isolated Sr atom on defective free-standing ML 1H-MoTe$_{2}$ (one V_Te, upper Te sublayer)
functional: rev-vdW-DF2 on r2SCAN+rVV10 geometries
remark: not checked against measurements; from below, a trap on the path costs more to leave; assumes that the spin changes freely
crossing barrier from the upper face to the lower face, with the landed adatom as initial state: 4.64 eV
bottom-to-top penetration barrier (E$_{b}$) from the as-landed adsorbed state: 2.73 eV

one N atom on freestanding graphene with an SW defect
functional: rev-vdW-DF2 on r2SCAN+rVV10 geometries
remark: r2SCAN+rVV10 missed the one such barrier measured; bonds of the sheet break open; a trap on the path costs more to leave; only between two bound sites, not for getting free; leaving the opening costs more; partly strain, at r2SCAN+rVV10's lattice constant
through-sheet diffusion barrier measured from the landing position: 1.29 eV

isolated Cd atom on defective free-standing ML 1H-MoSe$_{2}$ (one V_Se, upper Se sublayer)
functional: HSE06+rVV10 on r2SCAN+rVV10 geometries
remark: not checked against measurements
crossing barrier from the upper face to the lower face, with the landed adatom as initial state: 4.90 eV
bottom-to-top penetration barrier (E$_{b}$) from the as-landed adsorbed state: 3.80 eV

one Cr atom on free-standing monolayer 1H-MoS2 with one S vacancy in the upper face, at 4% biaxial tension
functional: rev-vdW-DF2 on r2SCAN+rVV10 geometries
remark: not checked against measurements; the top is a crossing of two electronic states; assumes that the spin changes freely
crossing barrier from the upper face to the lower face, with the landed adatom as initial state: 2.25 eV
bottom-to-top penetration barrier (E$_{b}$) from the as-landed adsorbed state: 1.29 eV

Ca adatom on free-standing 1L 1H-WSe$_{2}$ with one top-face Se atom exchanged for O
functional: rev-vdW-DF2 on r2SCAN+rVV10 geometries
remark: not checked against measurements; assumes that the spin changes freely
crossing barrier from the upper face to the lower face, with the landed adatom as initial state: 4.68 eV
bottom-to-top penetration barrier (E$_{b}$) from the as-landed adsorbed state: 3.65 eV